Formula  Space group  Theory  Remark  Result
BaTi$_5$GaN$_2$  P$\bar{1}$, #2  r2SCAN  the magnetic order is undecided  largest local moment 0.51 μB; saturation magnetic polarisation J$_s$ 0.00 T; absolute DOS spin polarization at E$_F$ 0.00 %; energy gain of the FM state over the most stable alternative spin configuration -2 meV per magnetic atom
Mn$_2$Au$_3$Sb$_3$  P4/mmm, #123  r2SCAN+rVV10  -  largest local moment 4.16 μB; saturation magnetic polarisation J$_s$ 0.00 T; absolute DOS spin polarization at E$_F$ 0.00 %; energy gain of the FM state over the most stable alternative spin configuration -47 meV per magnetic atom
ZnTi2Te4  C2/m  r2SCAN  -  largest local moment 0.89 μB; saturation magnetic polarisation J$_s$ 0.13 T; absolute DOS spin polarization at E$_F$ 99 %; energy gain of the FM state over the most stable alternative spin configuration 6 meV per magnetic atom
VWNi$_2$  P$\bar{1}$, #2  r2SCAN  the magnetic order is undecided  largest local moment 0.31 μB; saturation magnetic polarisation J$_s$ 0.01 T